Compound	Symmetry	Case	Theory	Remark	Harmonic average of the effective mass of holes over crystal directions [m_e]
CdI2-type HfSe2	-	-	PBE+D3(BJ)	doubtful: the gap is so narrow that the bands may be inverted	0.374
β-Ge3N4	-	(0001) plane strained biaxially by +1%	PW91	doubtful	4.059
NaAgAl2S4	C2/m	at 1 GPa	PBE	doubtful	0.655
orthorhombic ZnSiN2	Pna21	-	PBEsol	-	1.156